Compound & System & Theory & Remark & Longitudinal sound velocity v$_{33}$^D [km s⁻¹] \\
\hline
wurtzite Al0.67Sc0.33N with B on 8.33% of the cation sites & stress-free, one quasi-random Al28Sc16B4N48 cell & GGA-PBEsol & - & 7.78 \\
wurtzite AlN with Li on 2.08% of the cation sites and Ti on 4.17% of the cation sites & stress-free, one quasi-random Al45Ti2LiN48 cell & r²SCAN+rVV10 & - & 10.72 \\
wurtzite AlN with Dy on 4.17% of the cation sites & stress-free, one quasi-random Al46Dy2N48 cell & r²SCAN+rVV10 & - & 10.30 \\
wurtzite Zn0.67Mg0.33O with uncompensated vacancies on 2.08% of the O sites & stress-free, one quasi-random Zn32Mg16O47 cell & r²SCAN+rVV10 & not checked against measurements & 6.71 \\
indium-doped wurtzite AlN (25% of cation sites) & 0 GPa, Al$_{36}$In$_{12}$N$_{48}$ quasirandom supercell, single configuration & r²SCAN+rVV10 & - & 8.98 \\
wurtzite AlN with Y on 8.33% of the cation sites, with the dopants confined to every second basal plane & stress-free, Al44Y4N48 cell & r²SCAN+rVV10 & - & 10.27 \\
boron-doped wurtzite Al$_{0.75}$Sc$_{0.25}$N (4.17% of cation sites) & 0 GPa, Al$_{34}$Sc$_{12}$B$_2$N$_{48}$ quasirandom supercell, single configuration & LDA & - & 9.10 \\
wz-AlN:B,Gd with 12.5% B and 12.5% Gd as percentages of all cation sites & 0 GPa, Al$_{36}$B$_6$Gd$_6$N$_{48}$ quasirandom supercell, single configuration & HSE & - & 8.61 \\
wurtzite Ga0.75Sc0.25N with Lu on 8.33% of the cation sites & stress-free, one quasi-random Ga32Sc12Lu4N48 cell & LDA & not checked against measurements & 6.57 \\
wz-GaN:Be,Ti with 4.17% Be and 4.17% Ti as percentages of all cation sites & 0 GPa, Ga$_{44}$Be$_2$Ti$_2$N$_{48}$ quasirandom supercell, single configuration & LDA & not checked against measurements & 8.10 \\
wurtzite-type Zn$_{0.67}$Mg$_{0.33}$O containing Sn at 2.08% of cation sites and charge-balancing cation vacancies at 2.08% of cation sites & 0 GPa, Zn$_{30}$Mg$_{16}$SnO$_{48}$ quasirandom supercell, single configuration & LDA & not checked against measurements; linear only in small strains & 6.00 \\
wurtzite-type ZnO containing La at 8.33% of cation sites and charge-balancing cation vacancies at 4.17% of cation sites & 0 GPa, Zn$_{42}$La$_4$O$_{48}$ quasirandom supercell, single configuration & r²SCAN & not checked against measurements & 6.06 \\
wurtzite AlN with Li on 8.33% of the cation sites and Si on 16.7% of the cation sites & stress-free, one quasi-random Al36Si8Li4N48 cell & HSE & - & 11.00 \\
wurtzite AlN with Mg on 8.33% of the cation sites and Ta on 4.17% of the cation sites & stress-free, one quasi-random Al42Mg4Ta2N48 cell & GGA-PBEsol & - & 9.57 \\
wurtzite-type GaN containing Ge at 6.25% of cation sites and charge-balancing cation vacancies at 2.08% of cation sites & 0 GPa, Ga$_{44}$Ge$_3$N$_{48}$ quasirandom supercell, single configuration & HSE & not checked against measurements & 8.05 \\
wurtzite Al0.75Sc0.25N with B on 8.33% of the cation sites & (0001) film at -2% biaxial strain, one quasi-random Al32Sc12B4N48 cell & LDA & not checked against measurements & 9.47 \\